First-principles data

We ran r2SCAN-D4//ωB97X-D3(BJ) on the gas-phase ion-pair formation e⁻ + AlCl(OtBu) → AlCl⁻ + OtBu⁺ (rearranged) + e⁻ (remark: not checked against measurements) and found that its thermochemical threshold energy at 0 K is 8.65 eV. We ran r2SCAN+rVV10 on one In atom on suspended graphene containing a single C vacancy (as adsorbed) and found that its Bader charge of In is 0.60 e, its Hirshfeld moment of In is 0.01 μB, its net spin moment is 1 μB and its shortest In-C distance is 2.38 Å. When the reaction Mo(MeCp)(CO)2(NO) → Mo(MeCp)(CO)(NO)* + CO (Mo(MeCp)(CO)2(NO) = dicarbonyl(methylcyclopentadienyl)(nitrosyl)molybdenum) on hydroxylated (-111) surface of monoclinic ZrO$_{2}$, with 4.5 bridging OH groups per nm² (surface cell area 1.33 nm², p = 10 Pa) is calculated with transition-state theory on r2SCAN+rVV10 (remark: this method missed its lab check on sticking probabilities; a lower path may exist), the log10 of the net rate per site in s⁻¹, ignoring competing reactions (150 °C) is -1.2, the log10 of the net rate per site in s⁻¹, ignoring competing reactions (250 °C) is -1.4, the log10 of the net rate per site in s⁻¹, ignoring competing reactions (350 °C) is -1.5 and the log10 of the net rate per site in s⁻¹, ignoring competing reactions (450 °C) is -1.5. We ran ωB97M(2)//PBE0-D3(BJ) on the gas-phase reaction CoCp(C2Me2)(CO) → CoCp(CO) + butyne (C2Me2: 2-butyne, butyne: 2-butyne) (remark: this method missed its lab check; far from the other functionals) and found that its bond dissociation enthalpy at 298 K is 238.3 kJ/mol. When an adlayer of acac on Si-terminated MnP-type RhSi(011) (axes b < a < c) (1.58 nm² cell, acac: acetylacetonate) is calculated with rev-vdW-DF2 (remark: the surface itself rearranges), the work function (5.1 per nm²) is 4.04 eV and the mean Bader charge per adsorbate (5.1 per nm²) is -0.87 e. We ran r2SCAN+rVV10 on Sc-doped polar orthorhombic ZrO$_{2}$ (Pca2₁) with Sc on 6.25% of cation sites and charge-compensating vacancies on 1.56% of O sites (biaxially strained (-2%) (111) film, single Zr$_{30}$Sc$_{2}$O$_{63}$ SQS, coherent polarization reversal by exchange of the polar and nonpolar spacer layers) and found that its mean travel of the anions relative to the cations is 0.580 Å and its effective charge of an anion over its travel is -1.98 e. We ran GGA-PBEsol on Ti6 cluster on Al(111) (most stable cluster geometry obtained, surface reaction not included) (remark: the same calculation in r2SCAN+rVV10 missed its lab check; a larger cell may hold a lower, longer shape; rests on an intact structure that is metastable against reacting with the surface) and found that its binding energy per atom against isolated adatoms (positive if bound) is 1.19 eV, its energy to detach one atom as an isolated adatom is 1.44 eV, its energy per atom relative to the bulk metal is 0.93 eV, its binding energy per atom against free atoms (positive if bound) is 4.90 eV, its energy to split into adsorbed clusters of 4 and 2 atoms is 1.45 eV and its energy to split into adsorbed clusters of 3 and 3 atoms is 0.93 eV. When a surface O atom (bonded to 2 H; donating an H bond to F, donating an H bond to O; 1.0 Å above the adsorbate-free surface's top heavy atom) beside reacted XeF2 (split into Xe (with no bond to the surface) and 2 × F (on Si)) on Si(100)-(2×1), with one OH and one H on each dimer, and every OH on the same side of the row (coverage 0.85 per nm²) is calculated with HSE06 ΔSCF on r2SCAN+rVV10 geometries (remark: its lab check passed, but had no case like this; other products may be lower), the core-level O 1s binding energy (from the vacuum level of the adsorbate-free surface, calibrated to one measured line) is 537.15 eV.